DFT results

Compound, Space group, Method, Remark, Result
trigonal Ge₄SnC₃, "P3m1, No. 156", LDA, -, calculated band gap 0.00 eV
B2 CuPd, -, WC, doubtful, density of states within about 0.2 eV of the Fermi level 0.679 states/eV per atom